1. Fe2PdO5 (space group C2/c): r2SCAN+U Fe 3d orbital occupancy per atom 5.7, centre of gravity of the occupied Fe 3d states with respect to the top of the valence band -5.64 eV, Pd 4d orbital occupancy per atom 7.8, centre of gravity of the occupied Pd 4d states with respect to the top of the valence band -3.86 eV, O 2p orbital occupancy per atom 5.0, centre of gravity of the occupied O 2p states with respect to the top of the valence band -3.22 eV
2. Eu2Au3Al4Si2 (space group Cmmm): r²SCAN Eu 5d orbital occupancy per atom 1.8, normalized first moment of the occupied Eu 5d projected density of states about EF -3.02 eV, Eu 4f orbital occupancy per atom 6.8, normalized first moment of the occupied Eu 4f projected density of states about EF -0.37 eV, Au 5d orbital occupancy per atom 9.5, normalized first moment of the occupied Au 5d projected density of states about EF -5.90 eV
3. YMg2Pd4Sn (space group R-3m, no. 166): r²SCAN Y 4d orbital occupancy per atom 2.1, normalized first moment of the occupied Y 4d projected density of states about EF -2.90 eV, Pd 4d orbital occupancy per atom 9.5, normalized first moment of the occupied Pd 4d projected density of states about EF -3.40 eV, Sn 5s orbital occupancy per atom 1.4, normalized first moment of the occupied Sn 5s projected density of states about EF -8.33 eV
4. GdRu4Sn6 (space group I-42m, no. 121): r²SCAN Sn 5s orbital occupancy per atom 1.4, normalized first moment of the occupied Sn 5s projected density of states about EF -7.22 eV, Sn 5p orbital occupancy per atom 2.5, normalized first moment of the occupied Sn 5p projected density of states about EF -2.77 eV
5. Rb2NpPu2Se6 (space group C2/m): r2SCAN+rVV10 Pu 5f orbital occupancy per atom 5.2, centre of gravity of the occupied Pu 5f states with respect to the top of the valence band -0.59 eV, Se 4p orbital occupancy per atom 4.6, centre of gravity of the occupied Se 4p states with respect to the top of the valence band -2.23 eV
6. NbRh5In4 (space group P4/mmm): r²SCAN Nb 4d orbital occupancy per atom 4.0, normalized first moment of the occupied Nb 4d projected density of states about EF -2.81 eV, Rh 4d orbital occupancy per atom 8.4, normalized first moment of the occupied Rh 4d projected density of states about EF -2.60 eV, In 5s orbital occupancy per atom 1.0, normalized first moment of the occupied In 5s projected density of states about EF -6.93 eV
7. Nb4WGe3 (space group I4/mcm, no. 140): r²SCAN Ge 4p orbital occupancy per atom 2.9, normalized first moment of the occupied Ge 4p projected density of states about EF -3.98 eV
8. C8H8Cu3Na2O16 (space group P-1, no. 2): r2SCAN+U+rVV10 O 2p orbital occupancy per atom 4.8, centre of gravity of the occupied O 2p states with respect to the top of the valence band -3.89 eV
9. C6H11BrN2O (space group P-1): r2SCAN+rVV10 C 2p orbital occupancy per atom 2.8, centre of gravity of the occupied C 2p states with respect to the top of the valence band -5.31 eV, H 1s orbital occupancy per atom 0.6, centre of gravity of the occupied H 1s states with respect to the top of the valence band -6.32 eV, O 2p orbital occupancy per atom 5.0, centre of gravity of the occupied O 2p states with respect to the top of the valence band -4.15 eV
10. Nb4W3 (space group Cm, no. 8): r²SCAN Nb 4d orbital occupancy per atom 4.3, normalized first moment of the occupied Nb 4d projected density of states about EF -1.92 eV, W 5d orbital occupancy per atom 4.9, normalized first moment of the occupied W 5d projected density of states about EF -2.16 eV
11. Nb10Ge6P (space group P-31m, no. 162): r²SCAN P 3p orbital occupancy per atom 3.4, normalized first moment of the occupied P 3p projected density of states about EF -4.97 eV
12. TiTaW2 (space group F-43m, no. 216): r²SCAN Ti 3d orbital occupancy per atom 2.9, normalized first moment of the occupied Ti 3d projected density of states about EF -1.45 eV, Ta 5d orbital occupancy per atom 4.1, normalized first moment of the occupied Ta 5d projected density of states about EF -1.98 eV, W 5d orbital occupancy per atom 5.0, normalized first moment of the occupied W 5d projected density of states about EF -2.19 eV
13. Rb3Np3ZrS8 (space group R-3m, no. 166): r2SCAN+rVV10 S 3p orbital occupancy per atom 4.7, centre of gravity of the occupied S 3p states with respect to the top of the valence band -3.44 eV
14. La6CoAu2 (space group P21/c): r²SCAN La 5d orbital occupancy per atom 2.2, normalized first moment of the occupied La 5d projected density of states about EF -1.43 eV, La 4f orbital occupancy per atom 0.1, normalized first moment of the occupied La 4f projected density of states about EF -1.45 eV, Co 3d orbital occupancy per atom 7.9, normalized first moment of the occupied Co 3d projected density of states about EF -2.01 eV
15. TiPd6Au5 (space group Cmmm, no. 65): r²SCAN Ti 3d orbital occupancy per atom 2.6, normalized first moment of the occupied Ti 3d projected density of states about EF -2.70 eV, Pd 4d orbital occupancy per atom 9.4, normalized first moment of the occupied Pd 4d projected density of states about EF -2.58 eV, Au 5d orbital occupancy per atom 9.7, normalized first moment of the occupied Au 5d projected density of states about EF -4.28 eV
16. K4BiF (space group Cmcm): r2SCAN+rVV10 K 3p orbital occupancy per atom 6.0, centre of gravity of the occupied K 3p states with respect to the top of the valence band -15.01 eV, Bi 6s orbital occupancy per atom 1.8, centre of gravity of the occupied Bi 6s states with respect to the top of the valence band -9.13 eV, Bi 6p orbital occupancy per atom 4.7, centre of gravity of the occupied Bi 6p states with respect to the top of the valence band -0.55 eV
17. Co5Rh2 (space group C2/c): r²SCAN Co 3d orbital occupancy per atom 7.7, normalized first moment of the occupied Co 3d projected density of states about EF -2.70 eV, Rh 4d orbital occupancy per atom 8.4, normalized first moment of the occupied Rh 4d projected density of states about EF -3.09 eV
18. CaLa3Ni14 (space group R3m, no. 160): r²SCAN La 5d orbital occupancy per atom 2.6, normalized first moment of the occupied La 5d projected density of states about EF -2.82 eV, La 4f orbital occupancy per atom 0.3, normalized first moment of the occupied La 4f projected density of states about EF -1.84 eV, Ni 3d orbital occupancy per atom 8.9, normalized first moment of the occupied Ni 3d projected density of states about EF -1.85 eV
19. C12H8Br2N4Ni (space group Fdd2): r2SCAN+rVV10 Ni 3d orbital occupancy per atom 8.4, centre of gravity of the occupied Ni 3d states with respect to the top of the valence band -1.93 eV, C 2p orbital occupancy per atom 2.6, centre of gravity of the occupied C 2p states with respect to the top of the valence band -5.75 eV, N 2p orbital occupancy per atom 3.4, centre of gravity of the occupied N 2p states with respect to the top of the valence band -4.37 eV
20. YIr3B (space group Pm-3m, no. 221): r²SCAN Y 4d orbital occupancy per atom 2.1, normalized first moment of the occupied Y 4d projected density of states about EF -3.34 eV, Ir 5d orbital occupancy per atom 7.9, normalized first moment of the occupied Ir 5d projected density of states about EF -3.23 eV, B 2p orbital occupancy per atom 2.6, normalized first moment of the occupied B 2p projected density of states about EF -5.63 eV
21. CaB12H12 (space group C2/c): r²SCAN B 2p orbital occupancy per atom 2.4, centre of gravity of the occupied B 2p states with respect to the top of the valence band -2.40 eV, H 1s orbital occupancy per atom 1.0, centre of gravity of the occupied H 1s states with respect to the top of the valence band -2.59 eV
22. Eu3Zr(PO4)4 (space group Cm, no. 8): r²SCAN Eu 5d orbital occupancy per atom 1.0, normalized first moment of the occupied Eu 5d projected density of states about EF -5.36 eV, Eu 4f orbital occupancy per atom 6.4, normalized first moment of the occupied Eu 4f projected density of states about EF -0.83 eV, Zr 4d orbital occupancy per atom 1.7, normalized first moment of the occupied Zr 4d projected density of states about EF -5.93 eV
23. La2Co2Ga2C (space group C2/m, no. 12): r²SCAN La 5d orbital occupancy per atom 2.1, normalized first moment of the occupied La 5d projected density of states about EF -2.53 eV, La 4f orbital occupancy per atom 0.2, normalized first moment of the occupied La 4f projected density of states about EF -1.92 eV, Co 3d orbital occupancy per atom 7.8, normalized first moment of the occupied Co 3d projected density of states about EF -2.24 eV
24. NaAu(CN3S2)2·3H2O (space group P-1, no. 2): r2SCAN+rVV10 N 2p orbital occupancy per atom 3.2, centre of gravity of the occupied N 2p states with respect to the top of the valence band -4.85 eV, H 1s orbital occupancy per atom 0.4, centre of gravity of the occupied H 1s states with respect to the top of the valence band -7.87 eV, S 3p orbital occupancy per atom 3.9, centre of gravity of the occupied S 3p states with respect to the top of the valence band -3.49 eV